Calculated properties

triclinic Sb₂STe₂ in P1, triclinic, neutral Te on the S site (TeS) (site 1 of 3), 30-atom cell by PBE+D3(BJ) → mean outward shift of the defect site's first shell of neighbours 0.073 Å, largest shift of a host atom 0.167 Å
rhombohedral K₄ZnP₂ in R-3m, rhombohedral, neutral vacancy on the P sublattice (VP), under +1% of biaxial strain in the (0001) plane, 28-atom cell by DFT-PBEsol → mean outward shift of the defect site's first shell of neighbours -0.384 Å, largest shift of a host atom 0.384 Å